DFT results

At the r2SCAN+U level, K2FeO3 (#15) shows a magnetization M of 0.00 μB/atom.
At the DFT (r2SCAN) level, NiRuAl2 (#225) shows a magnetization M of 0.00 μB/atom.
At the DFT (r2SCAN) level, PbBi6O12 (#2) shows a magnetization M of 0.00 μB/atom.
At the hybrid DFT (HSE06) level, AgZn2AuO4 (#12) shows a magnetization M of 0.00 μB/atom.
At the DFT (r2SCAN) level, FeGeS (#31) shows a magnetization M of 0.00 μB/atom.
At the DFT (r2SCAN) level, BeBON (#160) shows a magnetization M of 0.00 μB/atom.
At the DFT (r2SCAN) level, Be4B6O13 (#217) shows a magnetization M of 0.00 μB/atom.
At the DFT (r2SCAN) level, MgZn2Al3Sb3Te3 (Pmn21) shows a magnetization M of 0.00 μB/atom.
At the DFT (r2SCAN) level, V7CrFe8Sb8 (#216) shows a magnetization M of 0.04 μB/atom.
At the DFT (r2SCAN) level, GaMo4O6 (#127) shows a magnetization M of 0.00 μB/atom.
At the r2SCAN+rVV10 level, BeGeSb2 (#122) shows a magnetization M of 0.00 μB/atom.
At the DFT (r2SCAN) level, HfNbC2 (#141) shows a magnetization M of 0.00 μB/atom.
According to DFT (r2SCAN), Ni11O12 (#164) has a magnetization M of 0.00 μB/atom.
According to r2SCAN+rVV10, Os3Ge4As3 (#229) has a magnetization M of 0.00 μB/atom.
According to rev-vdW-DF2, Cs3AuBr (Ama2) has a magnetization M of 0.00 μB/atom.
According to DFT (r2SCAN), Ir3B2 (#167) has a magnetization M of 0.00 μB/atom.
According to DFT (r2SCAN), Chevrel-phase MgMo3Se4 (#2) has a magnetization M of 0.00 μB/atom.
At the HSEsol level, OsAl2 (#70) shows a magnetization M of 0.00 μB/atom.
According to B3LYP, ZnCN2 (#119) has a magnetization M of 0.00 μB/atom.
At the hybrid DFT (HSE06) level, Li3Nb4Ru3RhGe4 (#215) shows a magnetization M of 0.00 μB/atom.
At the r2SCAN+rVV10 level, BeAl2S4 (#62) shows a magnetization M of 0.00 μB/atom.
At the DFT (r2SCAN) level, Ba2MgTaO6 (#225) shows a magnetization M of 0.10 μB/atom.
At the hybrid DFT (HSE06) level, AgAlSi2As4 (I-4) shows a magnetization M of 0.00 μB/atom.
At the HSEsol level, MgTe2 (Pbca) shows a magnetization M of 0.00 μB/atom.
According to DFT (r2SCAN), RuOs (#51) has a magnetization M of 0.00 μB/atom.
At the hybrid DFT (HSE06) level, Li6LaAs3 (#166) shows a magnetization M of 0.00 μB/atom.
At the r2SCAN+U level, Mn4B6O13 (#217) shows a magnetization M of 0.00 μB/atom.
According to r2SCAN+rVV10, MgPdO3 (C2/m) has a magnetization M of 0.00 μB/atom.
At the r2SCAN+U level, Li3CrF6 (#146) (remark: the magnetic order is undecided) shows a magnetization M of 0.30 μB/atom.
At the DFT (r2SCAN) level, Mg6NbO8 (#51) shows a magnetization M of 0.00 μB/atom.
At the r2SCAN+U level, GeO2 (#87) shows a magnetization M of 0.00 μB/atom.
At the DFT (r2SCAN) level, Be4SeO7 (#216) shows a magnetization M of 0.00 μB/atom.